DFT results

Crystal, Space group, Functional, Real part ε1 of the complex permittivity for 633 nm light, ε″(633 nm)
NiCu5Ga2, "P4/mmm, No. 123", r2SCAN, -13, 12